Calculated properties

[harmonic transition-state theory on r²SCAN+rVV10//rev-vdW-DF2] the reaction Si2H6* → 2 SiH3* on Mo(110) precovered with 8.9 Cl per nm², 1.12 nm² cell (remark: the same calculation in rev-vdW-DF2 missed its lab check on clean surfaces' barriers; the layer rearranges into a higher form than its reference, and a lower one may exist; only an estimate, as no saddle converged): log10 of the backward rate constant in s⁻¹ (300 °C, per site at unit coverages) = 4.6, log10 of the reaction probability per collision from the gas (300 °C, if the layer doesn't block it) = -12.5
[harmonic transition-state theory on RPBE//rev-vdW-DF2] Ru(PF₃)* dissociation into Ru* and PF₃* on O-precovered Ru(0001) (9.8 O/nm²), in-plane cell area 1.02 nm² (remark: the layer rearranges into a higher form than its reference, and a lower one may exist; the barrier may be too high, as the path starts above the reactants' lowest state; the saddle has no imaginary mode on a rigid slab): log10 of the backward rate constant in s⁻¹ (300 °C, per site at unit coverages) = 3.3